DFT results

harmonic transition-state theory on r2SCAN+rVV10//rev-vdW-DF2 predicts that the reaction Al(iPr-amd)* → Al* + iPr-amd* on Al/Co-terminated CoAl(110) (iPr-amd: N,N'-diisopropylacetamidinate) (remark: the same calculation in rev-vdW-DF2 missed its lab check on barriers; the program warned about an electronic state; DFT didn't follow the whole path; the slab's lower magnetic state isn't used) has a log10 of the forward rate coefficient in s⁻¹ at 200 °C of -11.9, a log10 of the forward rate coefficient in s⁻¹ at 300 °C of -8.0, a log10 of the forward rate coefficient in s⁻¹ at 400 °C of -5.2 and a base-10 logarithm of the per-site reverse rate constant in s⁻¹ at 300 °C and unit coverages of 2.7.

harmonic transition-state theory on RPBE//rev-vdW-DF2 gives the reaction CH3CHC(O)CHCCHCHCH* + O* → CH3CHC(O)CHCCHCHC* + OH* on the Ru(0001) surface a log10(kf/s⁻¹) at 200 °C, per site at unit coverages of -1.6, a log10(kf/s⁻¹) at 300 °C, per site at unit coverages of 1.0, a log10(kf/s⁻¹) at 400 °C, per site at unit coverages of 2.8 and a base-10 logarithm of the per-site reverse rate constant in s⁻¹ at 300 °C and unit coverages of 4.2.

harmonic transition-state theory on optB88-vdW//rev-vdW-DF2 gives the dissociation of adsorbed SiHBr into adsorbed SiH and Br on W(110) (remark: the same calculation in rev-vdW-DF2 missed its lab check on barriers) a log10 of the forward rate coefficient in s⁻¹ at 200 °C of 9.7, a log10 of the forward rate coefficient in s⁻¹ at 300 °C of 10.2, a log10 of the forward rate coefficient in s⁻¹ at 400 °C of 10.5 and a base-10 logarithm of the per-site reverse rate constant in s⁻¹ at 300 °C and unit coverages of 1.8.

harmonic transition-state theory on rev-vdW-DF2 predicts that the decomposition step of surface-bound cyclic CCCH2CH2CCHCH2CH to cyclic CCCH2CH2CCCH2CH plus adsorbed H on Rh(211) (remark: this method missed its lab check on barriers) has a log10 of the forward rate coefficient in s⁻¹ at 200 °C of 11.2, a log10 of the forward rate coefficient in s⁻¹ at 300 °C of 11.5, a log10 of the forward rate coefficient in s⁻¹ at 400 °C of 11.7 and a base-10 logarithm of the per-site reverse rate constant in s⁻¹ at 300 °C and unit coverages of 4.7.

harmonic transition-state theory on RPBE//rev-vdW-DF2 gives the reaction MoO(HCl)(NH)Cl2* → MoO(NH)Cl2* + HCl* on Mo/N-terminated β-Mo2N(001) (remark: only an estimate, as no saddle converged) a log10 of the forward rate coefficient in s⁻¹ at 200 °C of 12.8, a log10 of the forward rate coefficient in s⁻¹ at 300 °C of 12.7 and a log10 of the forward rate coefficient in s⁻¹ at 400 °C of 12.7.

harmonic transition-state theory on r2SCAN+rVV10//rev-vdW-DF2 predicts that breakdown of Mo(OH)Cl4 already adsorbed on molybdenum (110) into MoCl4* and OH* (remark: the same calculation in rev-vdW-DF2 missed its lab check on barriers) has a log10 of the forward rate coefficient in s⁻¹ at 200 °C of 10.2, a log10 of the forward rate coefficient in s⁻¹ at 300 °C of 10.7, a log10 of the forward rate coefficient in s⁻¹ at 400 °C of 11.1 and a base-10 logarithm of the per-site reverse rate constant in s⁻¹ at 300 °C and unit coverages of 0.7.

harmonic transition-state theory on optB88-vdW//rev-vdW-DF2 gives CH3NCH* → CH3N* + CH* on Si-terminated CoSi2(111) with 13.5 preadsorbed Si atoms/nm² (lateral cell area: 1.12 nm²) (remark: the same calculation in rev-vdW-DF2 missed its lab check on clean surfaces' barriers; the surface itself rearranges) a log10 of the forward rate coefficient in s⁻¹ at 200 °C of 0.6, a log10 of the forward rate coefficient in s⁻¹ at 300 °C of 2.7, a log10 of the forward rate coefficient in s⁻¹ at 400 °C of 4.3 and a base-10 logarithm of the per-site reverse rate constant in s⁻¹ at 300 °C and unit coverages of -4.7.

harmonic transition-state theory on r2SCAN+rVV10//rev-vdW-DF2 predicts that CH3CH(ads) → CH3(ads) + CH(ads) on Al-terminated theta-CuAl2(001) (remark: the same calculation in rev-vdW-DF2 missed its lab check on barriers) has a log10 of the forward rate coefficient in s⁻¹ at 200 °C of -4.2, a log10 of the forward rate coefficient in s⁻¹ at 300 °C of -1.1, a log10 of the forward rate coefficient in s⁻¹ at 400 °C of 1.1 and a base-10 logarithm of the per-site reverse rate constant in s⁻¹ at 300 °C and unit coverages of -2.8.

harmonic transition-state theory on RPBE//rev-vdW-DF2 gives CH3CHC* → CH2CHC* + H* on C49 TiSi2(021) (Si-terminated, a < c < b setting) a log10 of the forward rate coefficient in s⁻¹ at 200 °C of 3.3, a log10 of the forward rate coefficient in s⁻¹ at 300 °C of 4.9, a log10 of the forward rate coefficient in s⁻¹ at 400 °C of 6.1 and a base-10 logarithm of the per-site reverse rate constant in s⁻¹ at 300 °C and unit coverages of 5.5.

harmonic transition-state theory on r2SCAN+rVV10//rev-vdW-DF2 gives the reaction Ru(cyclo[CH2CHCHCHCHCH])* → Ru* + cyclo[CH2CHCHCHCHCH]* on Ru/Si-terminated CsCl-type RuSi(110) (remark: the same calculation in rev-vdW-DF2 missed its lab check on barriers; a much lower path may exist; DFT didn't follow the whole path) a log10 of the forward rate coefficient in s⁻¹ at 200 °C of -8.5, a log10 of the forward rate coefficient in s⁻¹ at 300 °C of -4.9, a log10 of the forward rate coefficient in s⁻¹ at 400 °C of -2.4 and a base-10 logarithm of the per-site reverse rate constant in s⁻¹ at 300 °C and unit coverages of 5.3.

harmonic transition-state theory on r2SCAN+rVV10//rev-vdW-DF2 gives the dissociation of adsorbed AlHI into adsorbed AlI and H on the Al/Ir-terminated IrAl(110) surface (remark: the same calculation in rev-vdW-DF2 missed its lab check on barriers; a bond is so stretched that an adsorbate may be little more than its pieces) a log10 of the forward rate coefficient in s⁻¹ at 200 °C of 12.0, a log10 of the forward rate coefficient in s⁻¹ at 300 °C of 12.2 and a log10 of the forward rate coefficient in s⁻¹ at 400 °C of 12.3.

harmonic transition-state theory on rev-vdW-DF2 gives *SiCl2I → *SiCl2 + *I on t-WSi2(112) (tetragonal phase, Si-terminated) (remark: this method missed its lab check on barriers; the saddle has no imaginary mode on a rigid slab; the surface itself rearranges) a log10 of the forward rate coefficient in s⁻¹ at 200 °C of 11.4, a log10 of the forward rate coefficient in s⁻¹ at 300 °C of 11.5, a log10 of the forward rate coefficient in s⁻¹ at 400 °C of 11.7 and a base-10 logarithm of the per-site reverse rate constant in s⁻¹ at 300 °C and unit coverages of 7.4.

harmonic transition-state theory on r2SCAN+rVV10//rev-vdW-DF2 gives the RhCl(CO)2* → Rh(CO)2* + Cl* step on the Si-terminated RhSi(011) slab (MnP prototype, axes b < a < c) (remark: the same calculation in rev-vdW-DF2 missed its lab check on barriers; it probably has a faster way to split) a log10 of the forward rate coefficient in s⁻¹ at 200 °C of 10.7, a log10 of the forward rate coefficient in s⁻¹ at 300 °C of 11.1, a log10 of the forward rate coefficient in s⁻¹ at 400 °C of 11.4, a base-10 logarithm of the per-site reverse rate constant in s⁻¹ at 300 °C and unit coverages of 4.5 and a log₁₀ of the surface reaction probability per collision from the gas phase at 300 °C of 0.0.

harmonic transition-state theory on RPBE//rev-vdW-DF2 predicts that the reaction Ni(CH2CHCH2)(CH2CCH2)* → Ni(CH2CHCH2)* + CH2CCH2* on Si-terminated NiSi2(111) has a log10 of the forward rate coefficient in s⁻¹ at 200 °C of 6.3, a log10 of the forward rate coefficient in s⁻¹ at 300 °C of 7.5, a log10 of the forward rate coefficient in s⁻¹ at 400 °C of 8.3 and a base-10 logarithm of the per-site reverse rate constant in s⁻¹ at 300 °C and unit coverages of 2.4.

harmonic transition-state theory on r2SCAN+rVV10//rev-vdW-DF2 gives the elementary step CH3CH* → CH3* + CH* over the Si termination of hexagonal MoSi2(10-11) (remark: the same calculation in rev-vdW-DF2 missed its lab check on barriers) a log10 of the forward rate coefficient in s⁻¹ at 200 °C of -6.6, a log10 of the forward rate coefficient in s⁻¹ at 300 °C of -3.1, a log10 of the forward rate coefficient in s⁻¹ at 400 °C of -0.7 and a base-10 logarithm of the per-site reverse rate constant in s⁻¹ at 300 °C and unit coverages of -5.5.

harmonic transition-state theory on optB88-vdW//rev-vdW-DF2 gives isomerization of the cyclic adsorbate cyclo[C(CH2CH3)(O)CHCCHCH]* to ring-opened CH3CH2C(O)CHCCHCH* on Ir(211) (remark: the same calculation in rev-vdW-DF2 missed its lab check on barriers) a log10 of the forward rate coefficient in s⁻¹ at 200 °C of 5.3, a log10 of the forward rate coefficient in s⁻¹ at 300 °C of 6.8, a log10 of the forward rate coefficient in s⁻¹ at 400 °C of 7.8 and a lg(k_rev/s⁻¹) at 300 °C of -2.4.

harmonic transition-state theory on rev-vdW-DF2 predicts that the reaction Al(dmap)(CH3)* → Al(CH3)* + dmap* on Ni(111) (dmap: 1-dimethylamino-2-propoxide) (remark: this method missed its lab check on barriers) has a log10 of the forward rate coefficient in s⁻¹ at 200 °C of 3.9, a log10 of the forward rate coefficient in s⁻¹ at 300 °C of 5.4, a log10 of the forward rate coefficient in s⁻¹ at 400 °C of 6.5 and a base-10 logarithm of the per-site reverse rate constant in s⁻¹ at 300 °C and unit coverages of 7.7.

harmonic transition-state theory on RPBE//rev-vdW-DF2 gives the ε-TaN(10-11) surface reaction Ta(CH3O)3N(ad) + H(ad) → Ta(CH3O)2N(ad) + CH3OH(ad) (N termination) (remark: the saddle is only one stage's, and another may be higher; DFT didn't follow the whole path) a log10(kf/s⁻¹) at 200 °C, per site at unit coverages of -9.4, a log10(kf/s⁻¹) at 300 °C, per site at unit coverages of -5.5, a log10(kf/s⁻¹) at 400 °C, per site at unit coverages of -2.7 and a base-10 logarithm of the per-site reverse rate constant in s⁻¹ at 300 °C and unit coverages of 2.8.

harmonic transition-state theory on r2SCAN+rVV10//rev-vdW-DF2 predicts that the reaction SiFI* → SiF* + I* on Si-terminated NbSi2(10-12) (remark: the same calculation in rev-vdW-DF2 missed its lab check on barriers) has a log10 of the forward rate coefficient in s⁻¹ at 200 °C of 11.7, a log10 of the forward rate coefficient in s⁻¹ at 300 °C of 11.8, a log10 of the forward rate coefficient in s⁻¹ at 400 °C of 11.9 and a base-10 logarithm of the per-site reverse rate constant in s⁻¹ at 300 °C and unit coverages of 3.0.

harmonic transition-state theory on rev-vdW-DF2 predicts that the fragmentation of adsorbed Al(C2H5)F2 into AlF2 and C2H5 adspecies on Al-terminated Al3Ta(110) (remark: this method missed its lab check on barriers) has a log10 of the forward rate coefficient in s⁻¹ at 200 °C of 3.6, a log10 of the forward rate coefficient in s⁻¹ at 300 °C of 5.2, a log10 of the forward rate coefficient in s⁻¹ at 400 °C of 6.4, a base-10 logarithm of the per-site reverse rate constant in s⁻¹ at 300 °C and unit coverages of 11.2 and a log₁₀ of the surface reaction probability per collision from the gas phase at 300 °C of 0.0.

harmonic transition-state theory on rev-vdW-DF2 gives the reaction CHC* + O* → C2* + OH* on the Pt(111) surface (remark: this method missed its lab check on barriers) a log10(kf/s⁻¹) at 200 °C, per site at unit coverages of -1.7, a log10(kf/s⁻¹) at 300 °C, per site at unit coverages of 0.9, a log10(kf/s⁻¹) at 400 °C, per site at unit coverages of 2.8 and a base-10 logarithm of the per-site reverse rate constant in s⁻¹ at 300 °C and unit coverages of 8.1.

harmonic transition-state theory on rev-vdW-DF2 gives the surface reaction cyclo[CH2CH2CH2CH2CH](ads) → cyclo[CH2CH2CH2CHCH](ads) + H(ads) on NiSi(111) with mixed Ni/Si termination (remark: this method missed its lab check on barriers) a log10 of the forward rate coefficient in s⁻¹ at 200 °C of 0.7, a log10 of the forward rate coefficient in s⁻¹ at 300 °C of 2.8, a log10 of the forward rate coefficient in s⁻¹ at 400 °C of 4.4 and a base-10 logarithm of the per-site reverse rate constant in s⁻¹ at 300 °C and unit coverages of 0.6.

harmonic transition-state theory on RPBE//rev-vdW-DF2 predicts that CH3NCH* → CH3N* + CH* on TiSi(210) (Si-term., b < c < a) has a log10 of the forward rate coefficient in s⁻¹ at 200 °C of 4.0, a log10 of the forward rate coefficient in s⁻¹ at 300 °C of 5.7, a log10 of the forward rate coefficient in s⁻¹ at 400 °C of 6.9 and a base-10 logarithm of the per-site reverse rate constant in s⁻¹ at 300 °C and unit coverages of -2.2.

harmonic transition-state theory on rev-vdW-DF2 predicts that the reaction CHCHCHCHC* + O* → CHCHCCHC* + OH* on the Co(0001) surface (remark: this method missed its lab check on barriers) has a log10(kf/s⁻¹) at 200 °C, per site at unit coverages of 0.1, a log10(kf/s⁻¹) at 300 °C, per site at unit coverages of 2.4, a log10(kf/s⁻¹) at 400 °C, per site at unit coverages of 4.0 and a base-10 logarithm of the per-site reverse rate constant in s⁻¹ at 300 °C and unit coverages of 5.2.